Computed values

fcc Ni | DFT-PBEsol | lattice parameter a 3.462 Å | calculated density 9.394 g cm⁻³ | average nearest-neighbour interatomic distance 2.448 Å | average distance between Ni and its 12 nearest neighbours 2.448 Å; vs measured: a = 3.524 Å (cubic), density 8.9 g/cm³ (cubic, 293 K)
TaW2Mo2 (R-3m), Hf substituting for W, 1 in 14 | DFT-r2SCAN | lattice parameter a 4.521 Å | c lattice constant 13.77 Å | mean dopant-site bond length (CN = 8) 2.802 Å | ΔV/V (per-atom volumes) 0.662 %
TiCu8 (I4/mmm), Mn substituting for Cu (next to 10 Cu and 2 Ti), 1 in 24 | DFT-r2SCAN | lattice parameter a 7.730 Å | c lattice constant 3.661 Å | mean dopant-site bond length (CN = 12) 2.597 Å | ΔV/V (per-atom volumes) 0.940 %
Cs2Mn3Se4 (Ibam), Bi substituting for Mn (site 1 of 2), 1 in 12 | DFT-r2SCAN (remark: not the ground state) | lattice parameter a 6.323 Å | cell length b 12.47 Å | c lattice constant 14.54 Å | mean dopant-site bond length (CN = 4) 2.898 Å | ΔV/V (per-atom volumes) 2.568 %
triclinic HfTe3 (P-1) | rVV10 | lattice parameter a 3.953 Å | cell length b 6.021 Å | c lattice constant 10.26 Å | calculated density 7.700 g cm⁻³ | average nearest-neighbour interatomic distance 2.939 Å | average distance between Hf and its 8 nearest neighbours 3.041 Å
stannite Cu2HgGeS4 (I-42m), Se substituting for S, 1 in 16 | DFT-r2SCAN | lattice parameter a 5.526 Å | c lattice constant 10.52 Å | mean dopant-site bond length (CN = 4) 2.466 Å | ΔV/V (per-atom volumes) 0.975 %
trigonal SbTe (P-3m1), antimony-site cobalt (site 1 of 3), 1 in 18 | rev-vdW-DF2 | lattice parameter a 4.294 Å | c lattice constant 23.58 Å | mean dopant-site bond length (CN = 6) 2.657 Å | ΔV/V (per-atom volumes) -2.481 %
monoclinic Mg5In (C2/m), magnesium-site aluminum (site 3 of 3), 1 in 45 | DFT-r2SCAN | lattice parameter a 13.24 Å | cell length b 4.485 Å | c lattice constant 4.500 Å | mean dopant-site bond length (CN = 12) 3.121 Å | ΔV/V (per-atom volumes) -0.571 %